First-principles data

Crystal, Symmetry, Case, Functional, Result
L12 ZrPt3, Pm-3m, -, AM05, mean density of states in a window of roughly ±0.2 eV centred on E_F 0.173 states/eV per atom
Co1 H6 K2 Mg1, P-3m1, at p = 5 GPa, r²SCAN+rVV10, mean density of states in a window of roughly ±0.2 eV centred on E_F 0.286 states/eV per atom
Zn2InSb2, I4/mmm, +1.2% biaxial strain in the (110) plane, HSE12s, "mean density of states in a window of roughly ±0.2 eV centred on E_F 0.290 states/eV per atom; E_strain 1.261 meV atom⁻¹; average in-plane normal stress (+ tensile, − compressive) 0.619 GPa"
Cd2 S1 Sn2 Te3, P4/mmm, in the unit cell of Pb2Sn2STe3, LDA, mean density of states in a window of roughly ±0.2 eV centred on E_F 0.257 states/eV per atom
Ba1 Pb1, P-1, -, HSE06, mean density of states in a window of roughly ±0.2 eV centred on E_F 0.362 states/eV per atom
Ge3 Ni2, C2/c, -, mBEEF, mean density of states in a window of roughly ±0.2 eV centred on E_F 0.353 states/eV per atom
Se1 Si1 V1, P4/nmm, -, rev-vdW-DF2, mean density of states in a window of roughly ±0.2 eV centred on E_F 0.602 states/eV per atom
Lu2 O2 Sb1, I4/mmm, -, PBEsol, mean density of states in a window of roughly ±0.2 eV centred on E_F 0.121 states/eV per atom; modulus of rigidity (Hill average) 38.99 GPa; E_VRH 101.2 GPa; C11 156.2 GPa; C12 82.07 GPa; C13 37.91 GPa
Mo3 Re5, P4/mmm, in the unit cell of Mo3Cr5, MVS, mean density of states in a window of roughly ±0.2 eV centred on E_F 0.722 states/eV per atom
PdO2F, C2221, -, HSE06, mean density of states in a window of roughly ±0.2 eV centred on E_F 0.331 states/eV per atom
C1 Ge3 Si2, P3m1, shear strain of +4.5% between the [11-20] and [0001] directions, AM05, mean density of states in a window of roughly ±0.2 eV centred on E_F 0.124 states/eV per atom
LuNb2Al4, I4/mmm, "+3% biaxial strain in the (001) plane, other dimensions held", vdW-DF2, "mean density of states in a window of roughly ±0.2 eV centred on E_F 0.544 states/eV per atom; E_strain 26.10 meV atom⁻¹; average in-plane normal stress (+ tensile, − compressive) 6.811 GPa"
YCuPb, P63/mmc, -, HSE12s+SOC, mean density of states in a window of roughly ±0.2 eV centred on E_F 0.225 states/eV per atom
cubic perovskite SrNbO3, -, ε_biax = +0.8% in the (111) plane, r2SCAN, "mean density of states in a window of roughly ±0.2 eV centred on E_F 0.243 states/eV per atom; E_strain 1.310 meV atom⁻¹; average in-plane normal stress (+ tensile, − compressive) 2.159 GPa"
Cr1 P1 Pd1 Pt4, P4/mmm, -, r²SCAN+rVV10, mean density of states in a window of roughly ±0.2 eV centred on E_F 0.702 states/eV per atom; DOS spin polarization near E_F 77.66 %; largest on-site spin moment 3.429 μ_B
Cd6 La1 Sc1, P4/mmm, -, WC, mean density of states in a window of roughly ±0.2 eV centred on E_F 0.363 states/eV per atom
Co1 Ge1 Ni3 Si1, P3m1, at p = 9 GPa, r2SCAN, mean density of states in a window of roughly ±0.2 eV centred on E_F 0.533 states/eV per atom
Cu1 Sb2 Sn1, I-42d, at p = 3 GPa, PBEsol, mean density of states in a window of roughly ±0.2 eV centred on E_F 0.481 states/eV per atom
Mg1 Zn1 Zr1, P4/nmm, -, PBEsol, mean density of states in a window of roughly ±0.2 eV centred on E_F 0.565 states/eV per atom
Cd1 Cu2 Sc4 Zn1, R-3m, ε_biax = +0.75% in the (0001) plane, PBEsol, "mean density of states in a window of roughly ±0.2 eV centred on E_F 0.885 states/eV per atom; E_strain 1.156 meV atom⁻¹; average in-plane normal stress (+ tensile, − compressive) 1.333 GPa"
Ir1 Ni2 W1, I4/mmm, in the unit cell of WCoNi2, r2SCAN, mean density of states in a window of roughly ±0.2 eV centred on E_F 0.636 states/eV per atom; average Fermi velocity 4.060 10⁵ m/s; largest on-site spin moment 0.000 μ_B
Ga, Fm-3m, -, LDA, mean density of states in a window of roughly ±0.2 eV centred on E_F 0.397 states/eV per atom; average Fermi velocity 15.68 10⁵ m/s
As1 S1 Sc4 Se1 Te1, P2/m, in the unit cell of Sc4SbTeSeS, PBEsol, mean density of states in a window of roughly ±0.2 eV centred on E_F 0.507 states/eV per atom
Al2 C2 Ta1 Ti3, P3m1, ε_biax = +0.75% in the (10-10) plane, PBEsol, "mean density of states in a window of roughly ±0.2 eV centred on E_F 0.369 states/eV per atom; E_strain 1.649 meV atom⁻¹; average in-plane normal stress (+ tensile, − compressive) 2.634 GPa"
gamma''-NbNi3, -, -2% uniaxial deformation along [001], r2SCAN, mean density of states in a window of roughly ±0.2 eV centred on E_F 0.401 states/eV per atom; average Fermi velocity 4.218 10⁵ m/s; E_strain 3.321 meV atom⁻¹; uniaxial stress (tension positive) -4.113 GPa
Cr2 O5 Sr2, Pmmm, in the unit cell of Sr2Ti2O5, optPBE-vdW, mean density of states in a window of roughly ±0.2 eV centred on E_F 0.683 states/eV per atom; DOS spin polarization near E_F 86.50 %; largest on-site spin moment 2.535 μ_B
CoNi3Se4, P-43m, -1% biaxial strain in the (110) plane, mBEEF, mean density of states in a window of roughly ±0.2 eV centred on E_F 0.627 states/eV per atom; DOS spin polarization near E_F 43.71 %; largest on-site spin moment 1.481 μ_B
Pd3 S1, Cmcm, "ε = +3% along [100], all other strain components zero", v2-sregTM, mean density of states in a window of roughly ±0.2 eV centred on E_F 0.423 states/eV per atom
Cu4 P3 Sr1, P4/mmm, -, MS-PBEl, mean density of states in a window of roughly ±0.2 eV centred on E_F 0.286 states/eV per atom
Nb1 Si4 Ti2 V1, Pmmm, ε_biax = -4.5% in the (010) plane, r2SCAN, "mean density of states in a window of roughly ±0.2 eV centred on E_F 0.407 states/eV per atom; E_strain 77.23 meV atom⁻¹; average in-plane normal stress (+ tensile, − compressive) -20.85 GPa"
La2Rh4FeP3, P-4m2, -, r2SCAN, mean density of states in a window of roughly ±0.2 eV centred on E_F 0.531 states/eV per atom; DOS spin polarization near E_F -23.93 %; modulus of rigidity (Hill average) 67.26 GPa; E_VRH 176.9 GPa; C11 237.8 GPa; C12 105.3 GPa
In6Al2O, Fm-3m, -, vdW-DF2, mean density of states in a window of roughly ±0.2 eV centred on E_F 0.628 states/eV per atom